Computed values

| Formula | Space group | Method | Ce local moment (Pr 4f moments not included) [μ_B] |
|---|---|---|---|
| K3CePr2Se6 | No. 12 | r²SCAN+rVV10 | 1.01 |